[r²SCAN+D3(BJ)-ATM] hexagonal beryllium nitride, (10-10) surface plane, 7.4 Å slab: E_surf = 2.08 J/m2
[r2SCAN] Mg2AgAlSe4 (space group I-42m, tetragonal), (100) surface plane, 14.9 Å slab: E_surf = 0.77 J/m2
[PBEsol] Rh3Cu (space group R-3m, rhombohedral), (11-20) surface plane, 13.3 Å slab: E_surf = 2.66 J/m2
[r2SCAN] V2MoAu (space group P4/nmm, tetragonal), (001) surface plane, 12.3 Å slab: E_surf = 1.31 J/m2
[r2SCAN] YScIrZn (space group F-43m, cubic), (110) surface plane, 4.7 Å slab: E_surf = 1.11 J/m2
[r2SCAN] Al2B3P4As (space group R3m, rhombohedral), (11-20) surface plane, 6.9 Å slab: E_surf = 0.89 J/m2
[HSE06] BaBi5 (space group Immm, orthorhombic), (100) surface plane, 10.1 Å slab (remark: doubtful: it includes the strain energy of another functional's geometry): E_surf = 0.29 J/m2
[PET-OMat-S (machine-learned potential)] Li2SrAsH (space group Cmcm, orthorhombic), (100) surface plane, 8.4 Å slab: E_surf = 0.59 J/m2
[PET-OMat-S (machine-learned potential)] MgCuP (space group F-43m, cubic), (110) surface plane, 10.2 Å slab: E_surf = 0.73 J/m2
[LDA] TiNb4C4 (space group I4/m), (001) surface, 8.9 Å film (remark: doubtful: it includes the strain energy of another functional's geometry): E_surf = 2.16 J/m2
[BEEF-vdW] Sc6ZnTe2 (space group P-62m), (10-10) surface, 13.3 Å film (remark: doubtful: it includes the strain energy of another functional's geometry): E_surf = 0.90 J/m2
[PBEsol] Sr4Ag (space group I4/m), (101) surface, 11.2 Å film: E_surf = 0.53 J/m2